In-Ga-O in the amorphous phase (In:Ga at. ratio 1:5), O atom (of a hydroxyl; neighbours Ga at 2.19 Å (which has 6 O), In at 2.25 Å (5 O), In at 2.31 Å (6 O); H at 0.971 Å; 0.97 Å from the defect) at interstitial H (charge +1; as a hydroxyl; nearest metals Ga at 2.5 Å, In at 2.6 Å, Ga at 2.6 Å, In at 2.6 Å and Ga at 2.7 Å) by r2SCAN meta-GGA (remark: such values missed their lab check; a learned potential made the glass) => ¹⁷O quadrupolar coupling constant C_Q -6.16 MHz, asymmetry parameter η of the electric field gradient tensor 0.38
Si3H8 adsorbed on Si-terminated TaSi2(10-12) precovered with 7.9 CH3 per nm², 1.53 nm² cell by optB88-vdW//rev-vdW-DF2 (remark: the same calculation in rev-vdW-DF2 missed its lab check on clean surfaces; the surface itself rearranges; the layer rearranges into a lower form than its reference; an adsorbed state may be short-lived; it may split as it lands; the layer has a lower arrangement that the search missed; the clean surface was searched harder than the layer; it binds differently on the clean surface) => shift in adsorption energy vs. the clean surface (positive if weaker) 0.46 eV
amorphous In-Ga-Zn oxide (In:Ga:Zn = 1:2:1), O atom (bonded to 2 Ga and 1 Zn; 3.07 Å from the defect) at interstitial H (charge -1; as a hydroxyl; nearest metals Zn at 2.5 Å, Ga at 2.5 Å, Ga at 2.6 Å, Zn at 2.9 Å and Ga at 3.1 Å) by r2SCAN meta-GGA (remark: such values missed their lab check; a learned potential made the glass; it may ionize in a larger cell; metals trap two of the electrons, and in HSE06 such forms are almost never as stable as charge +1; includes a lasting rearrangement of the glass) => ¹⁷O quadrupolar coupling constant C_Q 6.56 MHz, asymmetry parameter η of the electric field gradient tensor 0.35
R3m InGaZnO4 with 11.1% of the Zn atoms replaced by V (1.4×10²¹ cm⁻³), non-SOC calculation, crystal with distinct Ga and Zn layers, ordered array of charge-neutral dopants, undoped lattice constants from r2SCAN by TASK on r²SCAN geometries (remark: not checked against measurements) => mean energy of the lowest majority-spin V d level in the conduction band above the valence band edge 4.15 eV, bottom of the lowest V d level in the majority-spin channel of the conduction band, relative to the valence band maximum 4.10 eV, top of the lowest V d level in the majority-spin channel of the conduction band above the valence band maximum 4.17 eV, occupation of the lowest conduction-band V d level in the majority spin channel 0.0 %, fraction on V of the lowest V d level in the majority-spin conduction band 73 %
Al7BN8 (Cm), K replacing B (K_B), ordered phase of the alloy by DD-RSH-CAM => nearest-neighbour K–N distance, charge state 0 2.37 Å, off-centre displacement of the K atom at charge 0 0.06 Å, nearest-neighbour K–N distance, charge state -1 2.35 Å, off-centre displacement of the K atom at charge -1 0.10 Å, nearest-neighbour K–N distance, charge state -2 2.44 Å, off-centre displacement of the K atom at charge -2 0.12 Å
H-terminated Si0.5Ge0.5(100)-(2×1) with one H per dimer atom, etch step (*GeH)(*Si)2SiH + H2O2(g) → (*Si)2SiH(OH) + *GeH(OH) (H2O2 breaking the Si-Ge dimer bond), target Si bound before the step to H at 1.49 Å, Ge at 2.46 Å and two Si neighbours at 2.35 and 2.36 Å, 2.46 Å bond severed, in-plane cell area 1.22 nm² by r²SCAN+rVV10 (remark: one random arrangement of the alloy) => vibrational zero-point correction to ΔE_ads of the unreacted molecule 0.03 eV, ZPE(product) − ZPE(separated reactants) 0.06 eV
bare alpha-Al2O3 (0001), surface Al atom (bonded to 3 O, and to I of the adsorbate; 0.4 Å above the adsorbate-free surface's top heavy atom; one of 3 alike) beside intact adsorbed TiI4, θ = 0.73 nm⁻² by HSE06 ΔSCF on r²SCAN+rVV10 geometries (remark: its lab check passed, but had no case like this; partly dissociated, with a bond stretched by over 18%; at best metastable, as a reacted form is lower) => Al 2p3/2 binding energy shift relative to the substrate peak 0.14 eV
free-standing rutile (P42/mnm) SnO2(110) slab with 6 cation layers, 2×1, no adsorbates, 2 N_O + 1 V_O / 43 Å², dopants in cation layer 2 counted from the surface by LDA on r²SCAN+rVV10 geometries (remark: the same calculation in r2SCAN+rVV10 missed its lab check) => dopant segregation energy ΔE_seg from the middle of the film (negative when favoured) -0.131 eV per N
In-Zn-O in the amorphous phase (In:Zn at. ratio 1:5), O atom (neighbours Zn at 1.89 Å (which has 4 O), Zn at 1.91 Å (4 O), Zn at 1.93 Å (4 O)), defect-free, melt-quenched sample 1, broadened by 1 eV, energy scale aligned to the experimental peak of ZnO by r²SCAN with a full core hole (remark: not checked against measurements; a learned potential made the glass) => O K-edge absorption cross section at the 1st of 2 peaks 0.98 Mb, σ_peak (O K-edge, 2nd of 2 peaks) 0.58 Mb
3-atom Mo cluster on the bare IrO2(110) surface, prior to any reaction with the substrate by GGA-PBEsol (remark: the same calculation in r2SCAN+rVV10 missed its lab check; may include a change of the surface itself; rests on an intact structure that is metastable against reacting with the surface; the thin slab distorts) => energy difference between heaped or upright and flat-lying structures (former minus latter) 3.25 eV
scission of the Si-N bond of SiF3-N(SiH3)2 (a Si3N4 model cluster) by HF2⁻ in aqueous solution, no added explicit water, 1 mol L⁻¹ etchant, associative reaction path by B3LYP-D4/C-PCM (remark: this method missed its lab check; with so few waters the barrier may be far off; ωB97M-V's Si-N barriers are far below those from measured etch rates) => rise in G at 25 °C evaluated between the same two points as the ωB97M-V barrier 53.5 kJ mol⁻¹
dissociation of adsorbed H2 into 2 adsorbed H on Al-terminated Al3Ti(110) precovered with Al at 17.1 atoms/nm², cell cross-section 1.4 nm^2 by rev-vdW-DF2 (remark: this method missed its lab check on clean surfaces' barriers; DFT didn't follow the whole path) => activation energy from the adsorbed reactant 1.00 eV, transition-state energy relative to the separately adsorbed products 0.85 eV, energy of the activated complex relative to the reactant in the gas phase 0.95 eV
rutile germanium oxide, Ga replacing Ge next to Ga replacing Ge (Ga_Ge–Ga_Ge), q = 0, S = 1, approx. Cs point group by DD-PBE0 on HSE06 geometries => combined contribution of all gallium atoms to the net spin magnetisation -0.02 electrons, combined contribution of all germanium atoms to the net spin magnetisation -0.03 electrons, combined contribution of all oxygen atoms to the net spin magnetisation 2.05 electrons
hydroxylated monoclinic HfO2(-111), with 2.3 terminal OH and 2.3 bridging OH per nm², C atom (in C16H41HfN4; bonded to 2 H, N and C; C-N 1.47 Å, C-C 1.52 Å; one of 5 alike) of reacted Hf(NEt2)4 (turned into C16H41HfN4 (with H from the slab, on O)), coverage 0.57 per nm² by HSE06 ΔSCF on r²SCAN+rVV10 geometries (remark: its lab check passed, but had no case like this; other products may be lower) => BE(C 1s) relative to E_vac of the surface prior to adsorption (single-line experimental calibration) 290.25 eV
Ga-Zn-O in the amorphous phase (Ga:Zn at. ratio 1:5), Zn atom (bonded to 4 O; 2.57 Å from the defect) at interstitial H (charge -1; as a hydroxyl; nearest metals Zn at 2.3 Å, Zn at 2.3 Å, Zn at 2.4 Å, Zn at 2.6 Å and Zn at 2.9 Å) by r2SCAN meta-GGA (remark: not checked against measurements; a learned potential made the glass; it may ionize in a larger cell; metals trap two of the electrons, and in HSE06 such forms are almost never as stable as charge +1; includes a lasting rearrangement of the glass; without the cell's charged background, about 0.2 eV higher per unit of positive charge; with the core hole its sign may differ) => Zn 1s binding energy shift in the initial-state approximation, relative to the Zn mean in the pristine film 0.00 eV, initial-state Zn 1s core-level binding energy shift relative to the same atom in the defect-free structure -0.03 eV
a-ZrO2/a-Al2O3 stack, O vacancy (charge +2; 3.0 Å into the amorphous Al2O3 from the interface; nearest its centre are O at 1.7 Å, Al at 2.1 Å and Al at 2.3 Å) in a stack by PBEsol on HSE06 geometries (remark: atoms' shifts narrowly missed their lab check; one small model of the interface; includes a wider rearrangement of the stack) => O 1s ΔBE due to the defect (initial state, single atom, r = 1.7 Å from the defect centre) 0.43 eV, Al 2p ΔBE due to the defect (initial state, single atom, r = 2.1 Å from the defect centre) 0.47 eV, Al 2p ΔBE due to the defect (initial state, single atom, r = 2.3 Å from the defect centre) 0.16 eV, Al 2p ΔBE due to the defect (initial state, single atom, r = 2.4 Å from the defect centre) 0.88 eV, initial-state contribution to the defect-induced O 1s binding-energy shift ΔEB of an individual atom 2.5 Å from the defect center (algebraically lower of 2 distinct shifts at that distance) 0.47 eV, initial-state O 1s core-electron binding energy shift (ΔCEBE) induced by the defect on one atom lying 2.5 Å from its centre, the higher in value of 2 classes at that radius 0.62 eV
amorphous SiO2 slab carrying 4.1 F atoms per nm² of surface, etch step (*O)3SiF + FNO(g) → (*O)2SiF2 + *ONO (FNO breaking the Si-O back bond), 1.45 nm² slab cell, reaction at the Si with starting bonds of 1.56 Å to F and 1.61, 1.62 and 1.64 Å to O, of which the 1.64 Å one is cleaved by RPBE//r²SCAN+rVV10 (remark: not checked against measurements; one patch of a glass that a learned potential made; one site of one small amorphous model; the surface is metastable, as it has a lower form) => pre-reaction adsorption energy (negative = favorable) 0.44 eV, product energy relative to the separated reactants -1.08 eV
Si dangling bond with two Si and one O back bonds near the Si(001)/HfO2 interface, 0.4 Å into the Si from interface 1, the upper (001) face of Si against HfO2, total charge 0, reaction: Si-F + H2O → Si-OH + HF by r²SCAN+rVV10 (remark: one path at one site in one model; an end point may not be fully relaxed; not checked against measurements) => total-energy change from initial to final state 0.64 eV
Al3Os2 (I4/mmm), freestanding 1.27-nm-thick (101)-oriented thin film, 21 atomic layers, symmetric Al termination, as-cut d12 = 0.59 Å to the subsurface Al layer by PBEsol on rescaled r²SCAN geometries (remark: functionals differ widely on its moments) => N(EF) 0.539 states/(eV atom)
ruthenium metal (P6_3/mmc), substitutional-interstitial Si-C pair (Si on the Ru site), 96-atom host supercell by r2SCAN meta-GGA (remark: not checked against measurements; the interaction reaches far, so further shells and periodic images may matter; only an order of magnitude, with no vibrational entropy) => log10 of the equilibrium association constant K = [XY]/([X][Y]) in dilute solution at 100 °C (pair and free-solute concentrations per host atom) 2.8, log10 of the equilibrium association constant K = [XY]/([X][Y]) in dilute solution at 400 °C (pair and free-solute concentrations per host atom) 2.0
bixbyite In2O3 (Ia-3), N on O's site next to interstitial H, net spin 1 μB at charge +1 and 0 μB at charge 0, in a metastable form at charge +1 by HISS (remark: one charge is never the lowest (negative U); this method missed its lab check) => (+1/0) level relative to the valence band maximum 1.27 eV, (+1/0) level's depth below the conduction band minimum 2.28 eV
polar orthorhombic (Pca21) Hf0.5Zr0.5O2 with Se on 1.56% of the anion sites, σ = 0, Hf16Zr16O63Se SQS (one configuration), homogeneous P reversal through P4_2/nmc by r²SCAN+rVV10 (remark: not checked against measurements; the tetragonal structure is distorted) => polarisation switching barrier 71.7 meV per formula unit, energy of the switched state relative to the initial state, with the dopant sites unchanged 4.2 meV per formula unit, spontaneous polarization Ps (half the switched charge along c) 54.5 μC cm⁻²
Ga-Zn-O in the amorphous phase (Ga:Zn at. ratio 1:1), O atom (bonded to 2 Ga and 1 Zn; 1.47 Å from the defect) at an O vacancy (charge +2; the missing O was bonded to 3 Ga; nearest metals Ga at 1.8 Å, Ga at 2.2 Å, Ga at 2.5 Å, Zn at 2.9 Å and Zn at 3.8 Å) by HSE06 on r²SCAN geometries (remark: such values missed their lab check; a learned potential made the glass; includes a lasting rearrangement of the glass) => ¹⁷O quadrupolar coupling constant C_Q -5.80 MHz
niobium mononitride (P-6m2), Pt replacing N (Pt_N) by RPBE on r²SCAN geometries (remark: not checked against measurements) => heat of solution of platinum (references: bulk Pt, N2) 8.23 eV